crystal, space group, case, method, remark, result
CsPH2, "Imm2, orthorhombic", -, HSE06 hybrid DFT, -, lowest optical phonon at the zone centre (negative if imaginary) 72.46 cm⁻¹
V4Co4SiGe3, P-43m, at 4 GPa, DFT (PBEsol), -, lowest optical phonon at the zone centre (negative if imaginary) 154.1 cm⁻¹
BiGaMg2O6, "R3, rhombohedral", "-4.5% biaxial strain in the (10-10) plane, other dimensions held", DFT (PBEsol), -, lowest optical phonon at the zone centre (negative if imaginary) 185.8 cm⁻¹; mean electronic relative permittivity 4.870; long-wavelength refractive index (mean over directions) 2.207
RaN2, "C2/c, monoclinic", -, DFT (PBEsol), -, lowest optical phonon at the zone centre (negative if imaginary) 67.47 cm⁻¹
Bi2OS2, "P4/nmm, tetragonal", +2.25% shear strain between [001] and [100], HSE06+D3, -, lowest optical phonon at the zone centre (negative if imaginary) 23.48 cm⁻¹
BiInRb2, "Cmcm, orthorhombic", -, MACE-MPA-0 (machine-learned potential), -, lowest optical phonon at the zone centre (negative if imaginary) -66.26 cm⁻¹
AlMn2Mo, "Fm-3m, cubic", -4.5% biaxial strain in the (001) plane, r2SCAN meta-GGA, doubtful, lowest optical phonon at the zone centre (negative if imaginary) 169.7 cm⁻¹
GaAl2MoSc2, "C2/m, monoclinic", +5.4% shear strain between [010] and [100], HSE06 hybrid DFT, -, lowest optical phonon at the zone centre (negative if imaginary) 126.6 cm⁻¹
In3LiP2Se2, "P-4m2, tetragonal", -, MACE-MPA-0 (machine-learned potential), -, lowest optical phonon at the zone centre (negative if imaginary) 47.79 cm⁻¹
Mg2Cd3S5, R-3m, +1% biaxial strain in the (10-10) plane, r2SCAN meta-GGA, -, lowest optical phonon at the zone centre (negative if imaginary) 49.69 cm⁻¹; mean electronic relative permittivity 6.431; long-wavelength refractive index (mean over directions) 2.536
Al3BP3As, Pmm2, "+1.5% biaxial strain in the (001) plane, other dimensions held", r2SCAN meta-GGA, -, lowest optical phonon at the zone centre (negative if imaginary) 105.9 cm⁻¹
AlIn3Sb4, "Amm2, orthorhombic", -, DFT (PBEsol), -, lowest optical phonon at the zone centre (negative if imaginary) 30.06 cm⁻¹; mean lattice thermal conductivity at 300 K 9.396 W/(m K); mean lattice thermal conductivity at 300 K with a single isotope of each element 9.444 W/(m K)
Zn3HgSe3Te, "R3m, rhombohedral", -, DFT (PBEsol), -, lowest optical phonon at the zone centre (negative if imaginary) 24.20 cm⁻¹
ZnHgMgS3, "Pmm2, orthorhombic", -, PET-OMat-S (machine-learned potential), -, lowest optical phonon at the zone centre (negative if imaginary) 25.81 cm⁻¹; mean lattice thermal conductivity at 300 K 2.607 W/(m K); mean lattice thermal conductivity at 300 K with a single isotope of each element 2.680 W/(m K)
In4Cu2Ni, "R-3m, rhombohedral", +1% biaxial strain in the (0001) plane, r2SCAN meta-GGA, -, lowest optical phonon at the zone centre (negative if imaginary) 71.85 cm⁻¹
CdCu2GeSe3Te, "Cm, monoclinic", +1% uniaxial strain along [010], DFT (PBEsol), -, lowest optical phonon at the zone centre (negative if imaginary) 43.09 cm⁻¹